Calculated properties

Sn3Ge2Si7 in Cm, uniaxially strained by +2.4% along [001], zero transverse strain
functional: DFT (r2SCAN)
mean distance to the nearest neighbour: 2.449 Å
shortest distance from Sn to its first shell of neighbours: 2.560 Å
longest distance from Sn to its first shell of neighbours: 2.776 Å